DFT results

1. Sb4Te3 (space group C2/m), As substituting for Sb (site 4 of 4), 1 in 24: HSE06+D3(BJ) calculated gap between filled and empty levels 0.000 eV
2. RbAlS2 (space group C2), Zn substituting for Al (site 1 of 2), 25% Zn: revPBE0 calculated gap between filled and empty levels 0.000 eV, net spin moment of the cell 1 μB, largest spin moment on one atom 0.136 μB
3. SnSi2Ge3 (space group P-4m2): TM calculated gap between filled and empty levels 0.023 eV
4. reidite (ZrSiO4) (space group I41/a), Fe substituting for Si, 1 in 8: HSE06 calculated gap between filled and empty levels 2.153 eV, net spin moment of the cell 4 μB, largest spin moment on one atom 3.209 μB
5. In4Ga2As3Sb3 (space group P3m1): PBEsol calculated gap between filled and empty levels 0.000 eV
6. InSb5Te9 (space group P3m1): vdW-DF3-opt1 calculated gap between filled and empty levels 0.000 eV
7. Ga7N2P3As2 (space group P1), O atom occupying a N lattice site (O_{N}) (site 2 of 2), 1/4 substitution: PBEsol calculated gap between filled and empty levels 0.000 eV
8. NaSc2BiO6 (space group R3): HSE06 calculated gap between filled and empty levels 3.286 eV
9. KNbO3 (space group Pm), Rh atom occupying a Nb lattice site (Rh_{Nb}), 1/6 substitution: sX-LDA calculated gap between filled and empty levels 1.542 eV, net spin moment of the cell 2 μB, largest spin moment on one atom 0.939 μB
10. Cu2CdSnSSe3 (space group Cm): HISS calculated gap between filled and empty levels 1.155 eV
11. InAl2PSb2 (space group P3m1), neutral P vacancy, 54-atom cell: r2SCAN calculated gap between filled and empty levels 0.000 eV
12. Rb2KMnF6 (space group I4/m): HISS calculated gap between filled and empty levels 5.003 eV, largest spin moment on one atom 3.488 μB
13. In6P2AsSb3 (space group Pm), Bi atom occupying a Sb lattice site (Bi_{Sb}) (site 3 of 3), 1/6 substitution: LDA calculated gap between filled and empty levels 0.000 eV
14. W2STe3 (space group P-3m1), Ta atom occupying a W lattice site (Ta_{W}) (next to 6 Te), 1/12 substitution: PBEsol calculated gap between filled and empty levels 0.000 eV
15. fergusonite YNbO4 (space group C2/c), Sr atom occupying a Nb lattice site (Sr_{Nb}), 1/4 substitution: DD-RSH-CAM calculated gap between filled and empty levels 1.192 eV, net spin moment of the cell 3 μB, largest spin moment on one atom 0.725 μB
16. In4N3As (space group P3m1): HSE06 calculated gap between filled and empty levels 0.000 eV